Computed values

| Formula | Symmetry | System | Method | Remark | Result |
|---|---|---|---|---|---|
| bixbyite In2O3 | Ia-3 | vacancy on O's site, charge +2, no free-carrier scattering, 1e20 defects/cm³ | HSE06 (partly with r2SCAN force constants) + T-matrix and Boltzmann transport | the same calculation in r2SCAN missed its lab check on dopants that give free carriers; the defect's scattering is probably a little low; the change in the bonds probably reaches beyond the atoms calculated; a lower structure may have been missed; this charge state may not be the stable one | phonon thermal conductivity k_ph at 300 K for a Casimir length of 20 nm 3.41 W/(m K); phonon thermal conductivity k_ph at 300 K for a Casimir length of 100 nm 5.44 W/(m K); phonon thermal conductivity k_ph at 300 K for a Casimir length of 1000 nm 8.93 W/(m K) |
| P at the Σ5 (210)[001] symmetric tilt grain boundary in fcc Ir | - | one solute atom per 0.83 nm² | r2SCAN | only its sign was checked against measurements; the fracture surfaces are metastable | Rice-Wang ΔW_sep per solute, most favorable free-surface site on either side of the fracture (< 0 embrittling) -1.97 eV; work of separation with solute minus that without, per area (solute at the most stable site of either fracture surface) -0.38 J m-2 |
| CH2CHC on (110)-oriented tetragonal MoSi2 with a mixed Mo/Si terminating layer | - | - | r2SCAN+rVV10//rev-vdW-DF2 | the same calculation in rev-vdW-DF2 missed its lab check | formation energy (reference species: CH4(g), H2(g)) 2.73 eV |
| intergranular self-diffusion of titanium along the (10-12)[1-210] symmetrical tilt boundary in its hcp phase | - | - | r2SCAN | this method missed its lab check; the host has moments that may be an artifact; not relaxed in its magnetic state | energy required to form a Ti vacancy 1.39 eV |